Simulation summary

ScSbTe in #139 was studied in r2SCAN+rVV10, where its single-crystal elastic constant C11 equals 126 GPa, its single-crystal elastic constant C12 equals 75.1 GPa, its single-crystal elastic constant C13 equals 26.3 GPa, its single-crystal elastic constant C33 equals 130 GPa, its single-crystal elastic constant C44 equals 23.9 GPa and its single-crystal elastic constant C66 equals 69.1 GPa.